Simulation summary

DFT (PBEsol) run on MgLaSn in P4/nmm finished: C33 = 78.24 GPa, C44 = 23.91 GPa, Poisson's ratio ν_H in the Hill approximation = 0.276, v_L (polycrystal) = 4.085 km/s, polycrystalline shear wave velocity = 2.272 km/s, Debye temperature (elastic) = 249.6 K
DFT (PBEsol) run on RhPt2Al4 in R-3m finished: C33 = 295.8 GPa, C44 = 88.04 GPa, Poisson's ratio ν_H in the Hill approximation = 0.279, v_L (polycrystal) = 5.586 km/s, polycrystalline shear wave velocity = 3.093 km/s, Debye temperature (elastic) = 415.9 K